Simulation summary

InGaZnO4 (space group P2/m), Ga on Zn's site next to Mg on Zn's site, Ga and Zn ordered in rows, charge +1, atom: O with 3 Ga at 1.86 to 2.37 Å and 1 Mg at 1.99 Å, 1.9 Å from the defect by PBEsol ΔSCF on r2SCAN geometries (remark: such values missed their lab check) -> O 1s binding energy shift with respect to the corresponding site in the pristine bulk 0.59 eV, ΔE$_{B}$(O 1s) relative to the perfect-crystal O site average 0.68 eV